Computed values

| formula | space group | functional | lifetime of electrons at 2 eV by G0W0 [fs] | inelastic mean free path of electrons at 2 eV by G0W0 [nm] | inelastic mean free path of electrons at 5 eV by G0W0 [nm] | lifetime of holes at 2 eV by G0W0 [fs] | inelastic mean free path of holes at 2 eV by G0W0 [nm] |
|---|---|---|---|---|---|---|---|
| HfNb$_{3}$C$_{4}$ | #221 | G0W0 from r2SCAN | 8.0 | 3.7 | 1.2 | 12.9 | 9.7 |